Within r2SCAN+D4, LuBiS3 [R3c] is found to have a mean atomic volume of 25.3 Å³ per atom.
Within r2SCAN with independent particles and HSE06's gap, SnWO4 [I41/a] is found to have a high-frequency dielectric constant ε∞ in the independent-particle approximation of 5.45, an Abbe's number of 11.9, a polarization anisotropy of the absorption onset of 0.42 eV and a linear absorption coefficient at a wavelength of 589 nm of 0.00 per μm.
Within DFT (LDA), VCuBe4 [P3m1] is found to have a formation enthalpy of -0.12 eV atom⁻¹.
Within hybrid DFT (HSE06), Pb3O2Br2 [Pnma] is found to have a calculated band-gap energy of 3.17 eV.
Lu2O2S [P-3m1] was studied in DFT (r2SCAN), where its mean atomic volume equals 15.4 Å³ per atom.
SrPd2Zn3 [P6/mmm] was studied in phonons alone in PBEsol, at 300 K, where its electronic mean free path ℓ at room temperature equals 10.7 nm.
ThSn2 [Cmcm] was studied in r2SCAN+rVV10, for the best-conducting or the mean polarisation, where its lowest plasmon energy ħω_p (highest-conductivity or averaged polarization) equals 14.09 eV.
ErInTe2 [R-3m] was studied in PBEsol, quasi-harmonic to first order, where its αL (directional mean, 300 K, PBEsol) equals 19.8 ppm/°C and its GGA-PBEsol mean Grüneisen coefficient at room temperature equals 1.53.